DFT results

Calculations on monoclinic GaInTe3 in C2/m, no. 12 with PBEsol yield an average volume per atom of 30.5 Å3/atom.

Calculations on GeSi2O6 in C2 (-1.6% uniaxial strain along [001]) with PW91 yield an average volume per atom of 12.9 Å3/atom.